Simulation summary

Cl6InKPb2 [R3] | r2SCAN+rVV10 | mean atomic volume: 30.6 Å^3/atom
CrPd6Pt2 [P-1] | r²SCAN | G: 60.8 GPa | Young's modulus: 165 GPa | transverse contraction ratio: 0.36 | ρ_calc: 13.4 g/cc | bulk modulus: 195 GPa | A^U: 0.66
TaVI6 [P-31m] | r2SCAN+U+rVV10 | electron DOS effective mass: 5.5 m_e | effective DOS Nc (T = 300 K): 3.3e+20 cm⁻³ | spacing of the two lowest conduction bands in the spin channel of the CBM: 0.00 eV | exchange splitting between the conduction band minima of the two spin channels: 0.27 eV | valence-band hole effective mass: 1.1 m_e | DOS effective mass m*_DOS (holes): 1.3 m_e
Hf2IrPd [Fm-3m] | r²SCAN | calculated band gap with SOC: 0.00 eV